Calculated properties

When CaPtSi (space group P213) is calculated with LDA (remark: doubtful: it includes the strain energy of another functional's geometry), the E_form is -1.00 eV/atom.
We ran HSE06 on monoclinic Co1 Te1 Y3 (space group P2₁/m) and found that its E_form is -0.60 eV/atom.